DFT results

formula & symmetry & system & functional & remark & result \\
\hline
nitrided SiO2/4H-SiC(11-20) & - & Si atom (bonded to 1 H at 1.79 Å and 3 C at 1.83 to 1.86 Å; bonded to the added H; 3.9 Å into the 4H-SiC from the interface) at interstitial H (charge +1; 3.3 Å into the 4H-SiC from the interface) in a stack & PBEsol ΔSCF on HSE06 geometries & atoms' shifts narrowly missed their lab check; one small model of the interface; the frozen core made Si's shifts 12% too large in test molecules & core-level Si 2p binding-energy shift (relative to the mean line inside the 4H-SiC without the defect) 1.05 eV; initial-state part of the Si 2p shift (relative to the mean line inside the 4H-SiC without the defect) 1.09 eV; final-state (screening) part of the Si 2p shift (relative to the mean line inside the 4H-SiC without the defect) -0.04 eV \\
Si0.75Ge0.25(001) channel strained to Si with HfO2/SiO2 as gate dielectric & - & Si atom (bonded to 1 H at 1.48 Å, 2 Si at 2.33 Å and 1 Ge at 2.38 Å; bonded to the added H; 1.6 Å into the Si0.75Ge0.25 from the Si0.75Ge0.25/SiO2 interface at the channel's upper face) at a Si vacancy with added 3 H (charge +1; 2.9 Å into the Si0.75Ge0.25 from the Si0.75Ge0.25/SiO2 interface at the channel's upper face) in a stack & PBEsol ΔSCF on HSE06 geometries & atoms' shifts narrowly missed their lab check; one small model of the interface; the alloy is an ordered stand-in; the frozen core made Si's shifts 12% too large in test molecules & core-level Si 2p binding-energy shift (relative to the same atom without the defect) 0.00 eV; initial-state part of the Si 2p shift (relative to the same atom without the defect) -0.05 eV; final-state (screening) part of the Si 2p shift (relative to the same atom without the defect) 0.05 eV \\
SiO2 on (001)-oriented Si & - & Si atom (bonded to 1 F at 1.59 Å, 1 O at 1.64 Å and 2 Si at 2.33 to 2.37 Å; bonded to the added F; 0.8 Å into the Si from the interface) at a regular Si-Si bond with added 2 F (charge 0; 1.1 Å into the amorphous SiO2 from the interface) in a stack & r2SCAN ΔSCF on HSE06 geometries & atoms' shifts narrowly missed their lab check; one small model of the interface; atoms move off their sites; the frozen core made Si's shifts 12% too large in test molecules & core-level Si 2p binding-energy shift (relative to the same atom without the defect) 1.01 eV \\
Si & - & (Te_Si + Ge_Si) complex, charge 0, atom: Si with 3 Si at 2.34 Å and 1 Te at 2.63 Å, 2.6 Å from the defect & r2SCAN ΔSCF & such values missed their lab check; one k-point can split like atoms by about 0.3 eV; the frozen core may make Si's shifts 10 to 20% too large; less sure, as charge may have moved towards the hole & core-level Si 2p binding-energy shift (relative to the perfect crystal) 0.28 eV; final-state (screening) part of the Si 2p shift (relative to the perfect crystal) -0.37 eV \\
amorphous SiO2 between TaN(001) electrodes with 4.0 more O per nm² & - & Si atom (bonded to 3 O at 1.63 to 1.65 Å and 1 N at 1.69 Å; bonded to the added N; 2.9 Å into the amorphous SiO2 from the electrode's outer plane) at interstitial N (2.0 Å into the amorphous SiO2 from the electrode's outer plane) in a stack & PBEsol ΔSCF on r2SCAN geometries & atoms' shifts narrowly missed their lab check; one small model of the interface; atoms move off their sites; the shift's zero is unsure by a few tenths of an eV; the frozen core made Si's shifts 12% too large in test molecules & core-level Si 2p binding-energy shift (relative to the mean line 3 to 5.5 Å from the metal in the amorphous SiO2 without the defect) -1.48 eV; initial-state part of the Si 2p shift (relative to the mean line 3 to 5.5 Å from the metal in the amorphous SiO2 without the defect) -0.66 eV; final-state (screening) part of the Si 2p shift (relative to the mean line 3 to 5.5 Å from the metal in the amorphous SiO2 without the defect) -0.82 eV \\
SiO2/Si0.75Ge0.25(110) strained to Si & - & Si atom (bonded to 1 F at 1.58 Å and 3 O at 1.60 to 1.61 Å; bonded to the added F; 5.9 Å into the amorphous SiO2 from the interface) at an O dangling bond (backed by one Si) with F in place of the O (charge 0; 5.8 Å into the amorphous SiO2 from the interface) in a stack & PBEsol ΔSCF on HSE06 geometries & atoms' shifts narrowly missed their lab check; one small model of the interface; the frozen core made Si's shifts 12% too large in test molecules & core-level Si 2p binding-energy shift (relative to the same atom without the defect) 0.48 eV; initial-state part of the Si 2p shift (relative to the same atom without the defect) 0.39 eV; final-state (screening) part of the Si 2p shift (relative to the same atom without the defect) 0.09 eV \\
4H-SiC & P6_3mc, hexagonal & Pt_i defect, 4H polytype, charge +2, atom: Si with 3 C at 1.80 to 1.99 Å and 1 Pt at 2.19 Å, 2.2 Å from the defect & PBEsol ΔSCF on r2SCAN geometries & such values missed their lab check; the frozen core may make Si's shifts 10 to 20% too large & core-level Si 2p binding-energy shift (relative to the same site in the perfect crystal) 1.07 eV; core-level Si 2p binding-energy shift (relative to the mean over Si's sites in the perfect crystal) 1.05 eV \\
non-crystalline ZrO2 layer over a non-crystalline SiO2 underlayer & - & Si atom (bonded to 3 O at 1.54 to 1.56 Å; 2.2 Å from the defect's centre; 3.6 Å into the amorphous SiO2 from the interface) at an O vacancy (charge +2; 3.1 Å into the amorphous SiO2 from the interface) in a stack & PBEsol ΔSCF on HSE06 geometries & atoms' shifts narrowly missed their lab check; one small model of the interface; a final state kept from drawing electrons into an empty level; the frozen core made Si's shifts 12% too large in test molecules & core-level Si 2p binding-energy shift (relative to the same atom without the defect) 1.74 eV; initial-state part of the Si 2p shift (relative to the same atom without the defect) 1.86 eV; final-state (screening) part of the Si 2p shift (relative to the same atom without the defect) -0.12 eV \\
Si4O5N2 on (001)-oriented Si & - & Si atom (bonded to 3 O at 1.63 to 1.64 Å and 1 N at 1.72 Å; bonded to the added O; 2.7 Å into the amorphous Si4O5N2 from the interface) at an N dangling bond (backed by two Si) with O in place of the N (charge 0; 3.6 Å into the amorphous Si4O5N2 from the interface) in a stack & PBEsol ΔSCF on HSE06 geometries & atoms' shifts narrowly missed their lab check; one small model of the interface; the frozen core made Si's shifts 12% too large in test molecules & core-level Si 2p binding-energy shift (relative to the same atom without the defect) 0.37 eV; initial-state part of the Si 2p shift (relative to the same atom without the defect) 0.31 eV; final-state (screening) part of the Si 2p shift (relative to the same atom without the defect) 0.06 eV \\
layer of SiO2 on top of Si3N4 & - & Si atom (bonded to 3 N at 1.79 to 2.07 Å; 3.5 Å from the defect's centre; 6.2 Å into the amorphous Si3N4 from the other interface) at an N vacancy (charge -3; 4.6 Å into the amorphous Si3N4 from the interface) in a stack & HSE06 ΔSCF & atoms' shifts narrowly missed their lab check; one small model of the interface; atoms move off their sites; the frozen core made Si's shifts 12% too large in test molecules; not converged with the cell's size & core-level Si 2p binding-energy shift (relative to the mean line inside the amorphous Si3N4 without the defect) -3.20 eV \\
epi-Si0.75Ge0.25 on (001) Si with no strain relaxation & - & Si atom (bonded to 3 Si at 2.35 to 2.50 Å; 2.0 Å from the defect's centre; 7.6 Å into the Si0.75Ge0.25 from the other interface) at a Si vacancy (charge -1; spin moment 1 μB; 7.6 Å into the Si0.75Ge0.25 from the interface) in a stack & PBEsol ΔSCF on HSE06 geometries & atoms' shifts narrowly missed their lab check; one small model of the interface; the mean of any spin-split line; includes a move of the unpaired electrons, which photoemission may not show; the frozen core made Si's shifts 12% too large in test molecules & core-level Si 2p binding-energy shift (relative to the same atom without the defect) -0.29 eV \\
Si3N4 on (001)-oriented Si & - & Si atom (bonded to 3 Si at 2.35 to 2.41 Å; 2.1 Å from the defect's centre; 5.1 Å into the Si from the interface) at a Si vacancy (charge -1; spin moment 1 μB; 3.8 Å into the Si from the interface) in a stack & HSE06 ΔSCF & atoms' shifts narrowly missed their lab check; one small model of the interface; the mean of any spin-split line; atoms move off their sites; the frozen core made Si's shifts 12% too large in test molecules & core-level Si 2p binding-energy shift (relative to the same atom without the defect) -1.01 eV \\
cubic BN & - & (Si_B + S_N) complex, charge 0, atom: Si with 3 N at 1.64 to 1.74 Å, 1 B at 1.92 Å and 1 S at 2.12 Å, part of the defect & HSE06 ΔSCF on r2SCAN geometries & such values missed their lab check; the frozen core may make Si's shifts 10 to 20% too large & core-level Si 2p binding-energy shift (relative to Si on B's site at charge +1) -2.89 eV \\
SiO2-on-GaN heterostructure with (1-100) substrate orientation & - & Si atom (bonded to 2 O at 1.61 to 1.68 Å, 1 N at 1.80 Å and 1 Si at 2.48 Å; 1.4 Å from the defect's centre; 0.8 Å into the amorphous SiO2 from the interface) at an O vacancy (charge 0; 1.4 Å into the amorphous SiO2 from the interface) in a stack & HSE06 ΔSCF & atoms' shifts narrowly missed their lab check; one small model of the interface; the frozen core made Si's shifts 12% too large in test molecules & core-level Si 2p binding-energy shift (relative to the same atom without the defect) -0.59 eV \\
HfO2/nitrided SiO2 on Si(001) & - & Si atom (bonded to 1 F at 1.60 Å, 1 O at 1.64 Å and 2 Si at 2.35 Å; bonded to the added F; 0.5 Å into the Si from the Si/SiO2 interface at the channel's lower face) at a Si dangling bond (backed by two Si and one O) with added F (charge 0; 0.2 Å into the amorphous SiO2 from the Si/SiO2 interface at the channel's lower face) in a stack & PBEsol ΔSCF on HSE06 geometries & atoms' shifts narrowly missed their lab check; one small model of the interface; the frozen core made Si's shifts 12% too large in test molecules & core-level Si 2p binding-energy shift (relative to the same atom without the defect) 0.77 eV; initial-state part of the Si 2p shift (relative to the same atom without the defect) 0.63 eV; final-state (screening) part of the Si 2p shift (relative to the same atom without the defect) 0.14 eV \\
o-Hf0.5Zr0.5O2(100)/a-SiO2 heterostructure & - & Si atom (bonded to 4 O at 1.53 to 1.78 Å; 2.6 Å from the defect's centre; 3.3 Å into the amorphous SiO2 from the interface) at an O vacancy (charge +2; 3.0 Å into the amorphous SiO2 from the interface) in a stack & HSE06 ΔSCF & atoms' shifts narrowly missed their lab check; one small model of the interface; the alloy is an ordered stand-in; the frozen core made Si's shifts 12% too large in test molecules & core-level Si 2p binding-energy shift (relative to the same atom without the defect) 2.02 eV \\
monoclinic HfO2 & - & (Si_Hf + S_O) complex, charge 0, on the O site with 4 Hf at 2.14 to 2.25 Å, atom: Si with 4 O at 1.67 to 1.84 Å and 1 S at 2.20 Å, part of the defect & HSE06 ΔSCF on r2SCAN geometries & such values missed their lab check; the frozen core may make Si's shifts 10 to 20% too large & core-level Si 2p binding-energy shift (relative to Si on Hf's site at charge 0) -0.29 eV \\
HfO2 on (001)-oriented Si & - & Si atom (bonded to 1 B at 2.04 Å and 3 Si at 2.35 to 2.37 Å; bonded to the added B; 1.8 Å into the Si from the interface) at a Si dangling bond (backed by two Si and one O) with B in place of the Si (charge 0; 1.1 Å into the Si from the interface) in a stack & PBEsol ΔSCF on HSE06 geometries & atoms' shifts narrowly missed their lab check; one small model of the interface; the frozen core made Si's shifts 12% too large in test molecules & core-level Si 2p binding-energy shift (relative to the same atom without the defect) -0.03 eV; initial-state part of the Si 2p shift (relative to the same atom without the defect) -0.04 eV; final-state (screening) part of the Si 2p shift (relative to the same atom without the defect) 0.01 eV \\
Si2N2O on Si(001) & - & Si atom (bonded to 2 O at 1.58 to 1.66 Å and 2 N at 1.72 to 1.87 Å; 2.5 Å from the defect's centre; 1.4 Å into the amorphous Si2N2O from the interface) at a Si dangling bond (backed by two N and one O) (charge +1; 3.6 Å into the amorphous Si2N2O from the interface) in a stack & HSE06 ΔSCF & atoms' shifts narrowly missed their lab check; one small model of the interface; the frozen core made Si's shifts 12% too large in test molecules; includes this model's interface dipole & core-level Si 2p binding-energy shift (relative to the mean line inside the Si without the defect) 4.36 eV \\
C-type Y2O3 & - & (Si_Y + Si_Y) complex, charge +2, on the Y site with 6 O at 2.25 to 2.33 Å, atom: Si with 4 O at 1.66 to 1.69 Å, part of the defect & HSE06 ΔSCF on r2SCAN geometries & such values missed their lab check; the frozen core may make Si's shifts 10 to 20% too large & core-level Si 2p binding-energy shift (relative to Si on Y's site at charge +1) 0.00 eV \\
Hf0.5Zr0.5O2/SiO2/(001) Si heterostructure & - & Si atom (bonded to 4 O at 1.57 to 1.71 Å; 2.6 Å from the defect's centre; 0.5 Å into the amorphous Hf0.5Zr0.5O2 from the SiO2/Hf0.5Zr0.5O2 interface nearest the channel's lower face) at an O vacancy (charge +2; 1.7 Å into the amorphous SiO2 from the SiO2/Hf0.5Zr0.5O2 interface nearest the channel's lower face) in a stack & HSE06 ΔSCF & atoms' shifts narrowly missed their lab check; one small model of the interface; the frozen core made Si's shifts 12% too large in test molecules & core-level Si 2p binding-energy shift (relative to the same atom without the defect) 0.45 eV \\
epi-Si0.5Ge0.5 on (001) Si with no strain relaxation & - & Si atom (bonded to 3 Si at 2.33 to 2.35 Å and 1 Ge at 2.38 Å; 3.0 Å from the defect's centre; 0.7 Å into the Si0.5Ge0.5 from the interface) at interstitial H (charge +1; at the interface) in a stack & PBEsol ΔSCF on HSE06 geometries & atoms' shifts narrowly missed their lab check; one small model of the interface; the frozen core made Si's shifts 12% too large in test molecules & core-level Si 2p binding-energy shift (relative to the mean line inside the Si0.5Ge0.5 without the defect) 0.26 eV; initial-state part of the Si 2p shift (relative to the mean line inside the Si0.5Ge0.5 without the defect) 0.23 eV; final-state (screening) part of the Si 2p shift (relative to the mean line inside the Si0.5Ge0.5 without the defect) 0.03 eV \\
amorphous HfO2 on amorphous SiO2 & - & Si atom (bonded to 1 H at 1.49 Å and 3 O at 1.60 to 1.63 Å; bonded to the added H; 1.3 Å into the amorphous SiO2 from the interface) at an O vacancy with added H (charge +1; at the interface) in a stack & r2SCAN ΔSCF on HSE06 geometries & atoms' shifts narrowly missed their lab check; one small model of the interface; the frozen core made Si's shifts 12% too large in test molecules & core-level Si 2p binding-energy shift (relative to the mean line inside the amorphous SiO2 without the defect) 0.31 eV \\